Calculated properties

compound	symmetry	system	theory	remark	result
substitutional Re on the Ir site in amorphous Ir₄₅Ta₅₅	-	site average	r²SCAN	a learned potential made the glass	Bader charge of Re -0.56 e; QTAIM atomic volume of Re 17.8 Å3; Re magmom 0 μB; first-neighbour distance of the Re atom 2.62 Å
cubic ruthenium aluminide	Pm3̄m	Re diffusion via vacancies, initial configuration Re on Ru site plus V(Ru), ground-state pair has Re shifted to the Al site	r²SCAN	-	net atomic charge of Re from Bader analysis, lowest-energy state -0.19 e; magnetic moment of Re in the lowest-energy state 0 μB; defect relaxation volume in the ground state 2.2 Å3; shortest Re-Ru distance in the lowest-energy state 2.47 Å; shortest Re-Al distance in the lowest-energy state 2.70 Å
molybdenite (molybdenum disulphide)	P6₃/mmc	complex formed by Re incorporated on the Mo sublattice and F incorporated on the S sublattice, 2H polytype, at the measured lattice, charge 0, atom: Re with 5 S at 2.31 to 2.37 Å and 1 F at 2.94 Å, part of the defect	r²SCAN	-	ground-state Bader charge of Re 0.86 e
TiSi2	Fddd	added Re atom, having taken the site of one Ti, which it pushed off	r²SCAN	-	Bader charge on Re -0.76 e; μ(Re) 0 μB; relaxation volume ΔV_rel 19.5 Å3; nearest Re–Si separation 2.45 Å; nearest Re–Ti separation 2.53 Å
one Re atom on free-standing monolayer 1T-HfSe2 with one Se vacancy in the upper face	-	where it lands from below	r2SCAN+rVV10	-	Bader charge of Re -0.30 e; minimum Re–Se separation 2.43 Å; minimum Re–Hf separation 2.73 Å
hexagonal osmium	P6₃/mmc	Re diffusion via vacancies, substitutional on the Os site, paired with V_Os	r²SCAN	-	Bader charge on Re at the saddle point 0.46 e; m_Re at the TS 0 μB; relaxation volume ΔV_rel at the transition state -0.2 Å3; closest Re-Os contact in the saddle-point configuration 2.67 Å